Calculated properties

θ-Al2Cu (I4/mcm, No. 140), silicon-for-aluminum substitution (SiAl) by RPBE (remark: not checked against measurements) => lowest principal elastic dipole moment (positive sign: defect expands the lattice) -2.5 eV, intermediate principal elastic dipole component (sign convention: positive = expansive) -1.7 eV, P1 (elastic dipole principal values ordered P1 ≥ P2 ≥ P3, positive for dilatation of the crystal) 0.1 eV
methyl-functionalized amorphous SiO2 (model of SiOCH) with 2.8 Si-CH3/nm² and 1.4 OH/nm², inhibitor layer of butyl(dimethylamino)dimethylsilane (bound by SiMe2(nBu)(NMe2) + H* → SiC6H15* + C2H7N), 1.45 nm² periodic slab model by rev-vdW-DF2//r²SCAN+rVV10 (remark: r2SCAN+rVV10 missed its lab check on layers' densities and losses; another form might fill its gaps; one patch of a glass that a learned potential made; the slab may have a lower form) => reaction energy per molecule for raising the grafting density from 0 to 0.7 nm⁻² -1.19 eV, reaction energy per molecule for raising the grafting density from 0.7 to 1.4 nm⁻² 0.24 eV
NH3 adsorbate on a bare silicon (100) substrate, p(2×2) buckled-dimer surface, non-dissociative adsorption, θ = 0.85 nm⁻² by CCSD(T)-corrected RPA+rSE//r²SCAN+rVV10 (remark: this method missed its lab check) => binding energy to the surface (negative if bound) -1.63 eV
hydroxylated monoclinic ZrO2(-111), with 4.5 bridging OH per nm², reaction O-H* + Mo(NMe2)4 → O-Mo(NMe2)3* + HNMe2 (Mo(NMe2)4 = tetrakis(dimethylamido)molybdenum), 1.33 nm² cell, gas at 10 Pa by transition-state theory on rev-vdW-DF2//r²SCAN+rVV10 (remark: this method missed its lab check on sticking probabilities; a lower path may exist; includes a rearrangement of the surface; its electronic state is in doubt) => log10(r_net / s⁻¹) per site at 150 °C, competing reactions neglected -0.6, log10(r_net / s⁻¹) per site at 250 °C, competing reactions neglected -1.6, log10(r_net / s⁻¹) per site at 350 °C, competing reactions neglected -2.3, log10(r_net / s⁻¹) per site at 450 °C, competing reactions neglected -2.8
P42/nmc tetragonal ZrO2 containing 6.25% cerium on the metal sites, in-plane cell vectors of the polar phase's (001) plane scaled by -1% biaxial strain, own orientation of lowest energy, one special quasi-random Zr30Ce2O64 cell by r²SCAN+rVV10 => ECN(Ce) 7.5, average bond length of Ce 2.286 Å, ECN(Zr) 6.7, average bond length of Zr 2.153 Å, ECN(O) 3.3, average bond length of O 2.160 Å
oxygen adatom on a single layer of SnO in vacuum, with no substrate by r²SCAN+rVV10 => favored charge state with the Fermi energy at the gap centre 0.00 e
4H-SiC, oxygen at an interstitial site next to a carbon self-interstitial (O_i–C_i), 4H polytype, charge +1, Cs symmetry, local vibrational mode: the 3rd highest of 4 by r²SCAN => KE(defect O)/KE(mode) 0.61, mode KE fraction on one C (1.47 Å from defect O) 0.09, KE(defect C)/KE(mode) 0.09, mode KE fraction on one Si (1.66 Å from defect O) 0.07, modal kinetic energy fraction (one C at 1.43 Å from the defect C) 0.05, mode KE fraction on one Si (1.72 Å from defect C) 0.03
orthorhombic antipolar HfO2 (space group No. 61, Pbca) containing titanium on 37.5% of its cation sites, 0 GPa, Hf20Ti12O64 quasirandom supercell, single configuration by r²SCAN (remark: not checked against measurements) => short lattice constant of the pseudocubic cell 4.888 Å, intermediate axis length of the pseudocubic unit cell 4.972 Å, longest edge of the pseudocubic cell 5.134 Å
RuAl intermetallic (Pm-3m, No. 221), nitrogen hopping between interstitial positions, N surrounded by 2 Ru and 2 Al at the rate-determining saddle point for three-dimensional diffusion by r²SCAN (remark: rough, from a coarse k-mesh) => V_rel 10.6 Å³
β-Si3N4(0001) with 6.0 OH and 6.0 NH per nm², reaction N-H* + Hf(NMe2)4 → N-Hf(NMe2)3* + HNMe2 (Hf(NMe2)4 = tetrakis(dimethylamido)hafnium) at a full inhibitor layer of (dimethylamino)trimethylsilane (bound by SiMe3(NMe2) + H* → SiC3H9* + C2H7N; 2.0 per nm²), 1.50 nm² cell, gas at 10 Pa by transition-state theory on r²SCAN+rVV10 (remark: not checked against measurements; from a constrained structure, not a true saddle; the final products' energy is unknown; the slab has a lower form; with estimated vibrations) => log10(r_net / s⁻¹) per site at 150 °C, competing reactions neglected -64.7, log10(r_net / s⁻¹) per site at 250 °C, competing reactions neglected -52.9, log10(r_net / s⁻¹) per site at 350 °C, competing reactions neglected -44.9
underdense amorphous InGaZnO4 of density 5.53 g/cm³, O vacancy (charge +1; the missing O was bonded to 2 In and 1 Ga; nearest metals In at 2.0 Å, In at 2.2 Å, Ga at 2.8 Å, Zn at 3.8 Å and Zn at 4.0 Å) by HSE06 (remark: not checked against measurements; a learned potential made the glass) => relative energy E_rel (zero at the mean of the two neighboring charge states, positive for a never-stable form) 0.92 eV
a-In–Ga–Zn–O with cation ratio In:Ga:Zn = 1:3:6, Zn atom (bonded to 3 O; to 4 O without the defect; 2.61 Å from the defect) at an O vacancy holding one H (charge -1; as H on metal; the missing O was bonded to 1 Ga and 3 Zn; nearest metals Ga at 1.8 Å, Zn at 1.9 Å, Zn at 2.2 Å, Zn at 2.6 Å and Zn at 3.3 Å) by LAK on r²SCAN geometries (remark: such values missed their lab check; a learned potential made the glass; metals trap two of the electrons, and in HSE06 such forms are almost never as stable as charge +1) => QCC C_Q for Zn-67 53.0 MHz
the reaction HCHO* → HCO* + H* on Ru(10-15) by rev-vdW-DF2 (remark: this method missed its lab check) => forward barrier Ea,fwd, referenced to the adsorbed reactant 0.22 eV, apparent activation barrier, referenced to the gas-phase reactant -1.59 eV
gas-phase reaction Se(NEt2)2 → Se(NHEt)(NEt2) + C2H4 by PBE0-D3(BJ) (remark: not checked against measurements) => enthalpy change of the reaction at 298 K 89.2 kJ mol⁻¹, ΔS_rxn at 298 K and 1 bar 176 J/(mol K)
N dangling bond (backed by two Si) near the interface of Si3N4 on the polar faces of GaN, 4.8 Å into the amorphous Si3N4 from interface 2, the N face, (000-1), of GaN against Si3N4, total charge 0, reaction: N-H + H′2 → N-H′ + HH′ by r²SCAN (remark: one path at one site in one model; not checked against measurements) => E(initial) w.r.t. isolated passivated site (q = 0) + gas-phase H2 0.60 eV, ΔE of the final state (reference: passivated site alone at q = 0 and free H2) 0.60 eV
(Al,Nb)-codoped HfO2 in the non-polar Pbcn phase, with Al on 3.12% and Nb on 3.12% of cation sites, 0 GPa, Hf30AlNbO64 quasirandom supercell, single configuration by r²SCAN+rVV10 => average volume per cation 36.01 Å³
In2O3 with an amorphous structure, In atom (bonded to 5 O; 3.33 Å from the defect) at an O vacancy holding two H (charge 0; as two H on metals; the missing O was bonded to 4 In; nearest metals In at 2.1 Å, In at 2.4 Å, In at 2.7 Å, In at 2.8 Å and In at 3.5 Å) by r²SCAN (remark: not checked against measurements; a learned potential made the glass; includes a lasting rearrangement of the glass; with the core hole its sign may differ) => initial-state indium 1s core-electron binding energy minus its mean value in the film without defects 0.22 eV, initial-state indium 1s core-electron binding energy minus that of the same atom without the defect -0.08 eV
gas-phase reaction MoO(OiPr)4 → MoO(OiPr)3 + OiPr by PBE0-D3(BJ) (remark: not checked against measurements) => bond dissociation enthalpy, ΔH_298 263.4 kJ mol⁻¹, ΔS_rxn at 298 K and 1 bar 219 J/(mol K)
free-standing (101) slab of tetragonal (P42/nmc) HfO2 with 5 cation layers, planes indexed in a 3.6 Å × 3.6 Å × 5.2 Å cell, 3 O → 2 N exchanges at a coverage of 1 per 45 Å² cell on each face by one-shot HSE06 on r²SCAN+rVV10 orbitals and geometries (remark: not checked against measurements; it may have no barrier to the lower form; only metastable) => surface energy σ (mean of both faces, relative to the crystal and free NH3 and H2O at 0 K) 2.85 J m⁻², total energy referenced to the monoclinic (P21/c) bulk crystal and isolated NH3 and H2O at T = 0 K 949.9 meV per cation, ΔE per 3 O → 2 N substitution (vs. bare film, NH3 in, H2O out, negative if favorable) 4.588 eV, ionization energy shift with respect to the bare film (referenced to the bulk band edge, average of both faces) -0.49 eV
bond scission step SiI3N(C(CH3)(NCH3))(CH3)* → SiI2N(C(CH3)(NCH3))(CH3)* + I* on the Si termination of CoSi2(111) by rev-vdW-DF2 (remark: not checked against measurements; a lower, chelated state may have been missed) => reaction energy for separately adsorbed reactants and products -2.23 eV
proton bound to O at the 180° domain wall on (11-20) in R3c LiTaO3, Y-type domain wall, defect charge +1, position (0.625, 0.875, 0.25) referred to the paraelectric parent's rhombohedral cell, one defect per 81 Å² in the wall plane by LDA on r²SCAN+rVV10 geometries (remark: not checked against measurements; the defect changes its form as the wall passes; uncorrected for its images' field, which can attract the wall) => energy barrier for the domain wall to step through the defect in the easier direction 0.107 eV, Ea for the wall step through the defect, harder direction 0.130 eV, ΔE_barrier for the DW to pass the defect, overall, easier direction 0.613 eV, maximum cumulative energy rise as the domain wall passes the defect, harder direction 0.643 eV
amorphous Al2O3 with 7.2 F/nm², ligand transfer F* + SiCl2(CH3)2 → Cl* + SiFCl(CH3)2, which hands Cl to a top Al atom (originally bonded to 2 O and 2 F), in-plane supercell area: 1.11 nm2 by ωB97M-V//r²SCAN+rVV10 (remark: not checked against measurements; one patch of a glass that a learned potential made; the surface is metastable, as it has a lower form) => binding energy of the reactant on the surface before reaction (negative if bound) -0.78 eV, net reaction energy including product desorption, relative to the separated reactants -0.25 eV, ΔE from separated reactants to adsorbed products, prior to desorption -0.95 eV, product desorption energy 0.70 eV
the reaction Al(CH3CH(CH2)CH3)3Cl* → Al(CH3CH(CH2)CH3)3* + Cl* on Al-terminated γ-TiAl(110) by harmonic transition-state theory on optB88-vdW//rev-vdW-DF2 (remark: the same calculation in rev-vdW-DF2 missed its lab check on barriers) => base-10 logarithm of the forward reaction rate constant in s⁻¹ at 200 °C 6.5, base-10 logarithm of the forward reaction rate constant in s⁻¹ at 300 °C 7.8, base-10 logarithm of the forward reaction rate constant in s⁻¹ at 400 °C 8.7, log10 kb (s⁻¹ per site, unit coverages) at 300 °C 11.5
wurtzite CoO(0001) with 5.7 bridging OH per nm² (a model of cobalt's native oxide) versus amorphous SiO2 with 4.1 OH per nm², initial uptake of tricarbonyl(trimethylenemethane)ruthenium after the inhibitor acetic acid (100 Pa; a full layer wherever it stays), precursor at 10 Pa by transition-state theory on r²SCAN+rVV10 (no better than guessing on published processes) (remark: this method missed its lab check on sticking probabilities; first steps on ideal surfaces, not a film's selectivity; one patch of a glass that a learned potential made; the reference surface relaxed to a lower form; the slab has a lower form; this approach missed its lab check on selectivity; uptake on SiO2 may be too high; uptake on oxidised Co may be too high) => base-10 logarithm of the oxidized-Co-to-SiO2 uptake rate ratio at 150 °C -5.6, base-10 logarithm of the oxidized-Co-to-SiO2 uptake rate ratio at 250 °C -4.3
[Cu(H2O)4]⁺(aq) + C7H5N2⁻(aq) ⇌ [Cu(C7H6N2)(OH)](aq) + 3 H2O, ligand, in any protonation state: benzimidazole by DLPNO-CCSD(T)/CBS//B3LYP-D4 plus ωB97M-V/SMD solvation with no outer waters (remark: the same calculation in ωB97M-V/SMD missed its lab check; the method's mean absolute error on like measurements is 9.5 log units) => log10 of the stability constant at 25 °C 20.7
C_O + F near the interface of amorphous HfO2 on amorphous In2O3, at a depth of 6.4 Å in amorphous In2O3 from interface 1 by HSE06 (remark: one site in one model; includes a wider rearrangement of the stack; an unsure charge correction; not checked against measurements) => passivation energy with respect to molecular F2 for EF at midgap of amorphous In2O3 (exothermic < 0) 0.34 eV, ΔE of the reaction defect + HF → passivated defect + 1/2 H2 at EF = midgap of amorphous In2O3 (ΔE < 0 exothermic) 3.24 eV
F adatom on OH/H-terminated AlN(10-10) (one OH per top Al, one H per top N), areal density of adsorbates: 1.08 nm⁻² by HSE06-D3//r²SCAN+rVV10 (remark: not checked against measurements; the surface is metastable, as it has a lower form; a bond of the surface opens) => binding energy to the surface (negative if bound) -1.75 eV, energy of adsorption from half an isolated F2 molecule -0.98 eV
amorphous In-Ga oxide (In:Ga = 3:1), In atom (bonded to 6 O; 3.96 Å from the defect) at an O vacancy (charge +2; the missing O was bonded to 2 In and 1 Ga; nearest metals In at 2.1 Å, Ga at 2.4 Å, In at 2.8 Å, In at 3.1 Å and In at 3.5 Å) by r²SCAN (remark: not checked against measurements; a learned potential made the glass; includes a lasting rearrangement of the glass; without the cell's charged background, about 0.2 eV higher per unit of positive charge; with the core hole its sign may differ) => initial-state indium 1s core-electron binding energy minus its mean value in the film without defects -0.04 eV, initial-state indium 1s core-electron binding energy minus that of the same atom without the defect -0.12 eV
a-In–Ga–Zn–O with cation ratio In:Ga:Zn = 3:1:2, O atom (bonded to 2 In and 2 Zn at 1.90 to 2.24 Å), non-defective cell, melt-quench realization 2 by HSE06 on r²SCAN geometries (remark: such values missed their lab check; a learned potential made the glass) => ¹⁷O quadrupolar coupling constant C_Q -1.89 MHz
interstitial Rh solute atom in hydrogenated amorphous silicon carbonitride SiCN:H (39% H), in charge state +3, EF = (E_VBM + E_CBM)/2, averaged over the most favourable site per cell by r²SCAN (remark: not checked against measurements; the glass is a bond-switching model) => heat of solution relative to bulk Rh 7.21 eV, formation energy with μ_Rh set to the energy of an isolated Rh atom 1.81 eV
SiN(CH3)2 adsorbed on Si/Ti-terminated C54-TiSi2(131) (axes a < b < c) by optB88-vdW//rev-vdW-DF2 (remark: the same calculation in rev-vdW-DF2 missed its lab check) => formation energy relative to CH4(g), NH3(g), SiH4(g) and H2(g) -0.19 eV
O vacancy near the interface between monoclinic HfO2(001) and amorphous SiO2, HfO2 on top, depth 3.5 Å into m-HfO2 measured from interface 2, 3 Hf neighbours by TASK (remark: one site in one model; a nearby site is lower; a lower state of another sort isn't counted; the same calculation in HSE06 missed its lab check) => CTL (+1/0) relative to the m-HfO2 VBM 3.75 eV